DFT results

Calculations on a sheet of Zr12S6Se17Cl with PBEsol (remark: doubtful) yield a WF of 5.09 eV.